Crystal	Symmetry	System	Method	Result
Ti4TaC4	I4/m	-	HSE06 hybrid DFT	heat of formation -0.95 eV atom⁻¹
NiSn	P63/mmc	on the lattice of IrSn	DFT (PBEsol)	total magnetic moment per atom 0.00 μ_B/atom
Sc6InYN8	R3m	-	HSE06 hybrid DFT	theoretical minimum vertical band gap 2.094 eV
TiCo3Al2	P4/mmm	-	DFT (PBEsol)	lowest zone-centre optic mode frequency (negative when imaginary) 150.7 cm^-1
Rb2PdF3Cl	Amm2	sheared by +6.75% between the [001] and [010] axes	DFT (PBEsol)	theoretical minimum vertical band gap 1.692 eV
Ir2CdAl	P4/mmm	on the lattice of Ir2ZnAl	HSE06 hybrid DFT	theoretical VBM–CBM gap 0.00 eV
HfVW	P3m1	-	MACE-MPA-0 (machine-learned potential)	G_Hill 38.21 GPa; Young's modulus E in the Hill approximation 105.8 GPa; elastic constant C11 190.5 GPa; elastic constant C12 143.2 GPa; elastic constant C13 123.7 GPa; elastic constant C33 217.8 GPa
half-Heusler ZrRhSb	-	+1.5% biaxial strain in (110), no Poisson relaxation	DFT-LDA	theoretical VBM–CBM gap 1.08 eV
HfCu3Se4	P-43m	-	r2SCAN meta-GGA	heat of formation -0.63 eV atom⁻¹
Li2PtSb	F-43m	-	DFT (PBEsol)	lattice constant a 6.277 Å; mass per unit volume 8.884 g cm⁻³; mean NN distance 2.718 Å
YZn2Al2	I4/mmm	-	PET-OMat-S (machine-learned potential)	bulk modulus K 80 GPa
ZnAl2GeN4	Pm	on the lattice of ZnAl2SnN4	PET-MAD-S 1.6+D3(BJ) (machine-learned potential)	lowest zone-centre optic mode frequency (negative when imaginary) 150.8 cm^-1